DFT results

formula; space group; functional; main component V_zz of the EFG tensor at Ir [×10²¹ V/m²]; asymmetry parameter of the electric field gradient at Ir; Ir quadrupolar coupling constant C_Q (absolute value) [MHz]; Ir NQR frequency ν_NQR (highest line) [MHz]
Sr3Ir2C; C2/c; r²SCAN; -38.7; 0.36; 763; 390